## MoF₅* → MoF₄* + F* on Mo(110) precovered with 7.1 CH₃/nm², 1.12 nm² of surface per periodic cell
harmonic transition-state theory on RPBE//rev-vdW-DF2 results
remark: the layer rearranges into a higher form than its reference, and a lower one may exist; the barrier may be too high, as the path starts above the reactants' lowest state; may be too fast, as any rise to the separated fragments isn't counted
200 °C forward rate constant, log10(k/s⁻¹): 6.3
300 °C forward rate constant, log10(k/s⁻¹): 7.5
400 °C forward rate constant, log10(k/s⁻¹): 8.3

## HCl-covered Si(111):H (one H atop each top-layer Si atom, 1.7 adsorbed HCl per nm²), reaction HCl(g) → HCl(surface, split or whole), simulation cell with a 1.15 nm² cross-section parallel to the surface
RPBE//r²SCAN+rVV10 results
remark: r2SCAN+rVV10 missed its lab check on metals; a rebuilt layer, which a real surface needn't reach
average ΔE of reaction over the coverage range from zero to the present coverage: -0.10 eV
average reaction energy from 0.9 per nm² to this coverage: -0.23 eV

## uncovered Cu(111) surface, reaction Et* + H* → C2H6 (ligand's removal by adsorbed hydrogen; following C2H6 → Et* + H*), cell cross-section 0.88 nm² parallel to the surface
transition-state theory on RPBE//r²SCAN+rVV10 results
remark: not checked against measurements
log10 of the rate constant in s⁻¹ at 100 °C: 7.1
log10 of the rate constant in s⁻¹ at 200 °C: 8.4
log10 of the rate constant in s⁻¹ at 300 °C: 9.2
log10 of the rate constant in s⁻¹ at 400 °C: 9.8

## tetragonal HfAl₃ (I4/mmm), freestanding [110]-oriented nanowire, 0.48 nm in diameter,, Al3Ti-type (D022), 6 atoms per axial period, composition Al₄Hf₂
RPBE on rescaled r²SCAN geometries results
remark: not checked against measurements; partly reconstructed from the ideal cut
energy ΔE above the bulk crystal at T = 0 K with Hf metal as the reservoir for atoms in excess of stoichiometry: 1.493 eV atom⁻¹
surface energy per nominal area at 0 K (excess atoms referenced to Hf metal): 1.66 J/m2

## the gas-phase protolysis SiH2ClN(CH3)2 + HCl → SiHCl2N(CH3)2 + H2
transition-state theory with Eckart tunneling on ωB97M-V//ωB97X-D3(BJ) results
remark: this method missed its lab check on rates
log₁₀[k∞(100 °C)/(cm³ molec⁻¹ s⁻¹)]: -31.5
log₁₀[k∞(200 °C)/(cm³ molec⁻¹ s⁻¹)]: -27.6
log₁₀[k∞(300 °C)/(cm³ molec⁻¹ s⁻¹)]: -25.0
log₁₀[k∞(400 °C)/(cm³ molec⁻¹ s⁻¹)]: -23.1

## SiHCl₃* scission to SiCl₃* + H* over Ni-terminated δ-phase Ni₂Si (100) (lattice axes b < a < c) carrying 2.9 preadsorbed PF₃ per nm², 1.05 nm² of surface per periodic cell
rev-vdW-DF2 results
remark: this method missed its lab check on clean surfaces' barriers; the layer rearranges into a higher form than its reference, and a lower one may exist
reverse barrier height, Eb,rev, from products at infinite separation on the surface: 0.57 eV
transition-state energy relative to the gas-phase reactant: -1.19 eV
ΔEa,app (covered − clean), with gas-phase reference states: 0.34 eV

## a shorted capacitor of polar (Pca21) ZrO2 (001) between W(110) electrodes, 8 cation planes thick, bcc W strained to fit the film, abrupt single-domain model, polarization counted from cubic fluorite, with 1/2 F added for each outermost cation at its top interface, polarized away from the top interface
RPBE on r²SCAN+rVV10 geometries results
remark: not checked against measurements; includes any change in the interface's reconstruction
energy change from the stoichiometric interface (relative to F2 at 0 K, uncorrected): -3.38 eV per F added

## α-quartz SiO2(0001) with 9.7 geminal silanols per nm², etch step (*O)SiCl3 + HCl(g) → *OH + SiCl4(g) (HCl breaking the last Si-O back bond; once the site has reacted with 1 HCl), 1.44 nm² cell
r²SCAN+rVV10 results
slab valence band maximum (VBM) including surface states, relative to vacuum, before reaction: -8.04 eV
energy of the lowest unoccupied state of the initial slab, referenced to vacuum: -1.72 eV
difference in outward supercell dipole between the transition state and the starting surface (TS minus surface): -0.15 e Å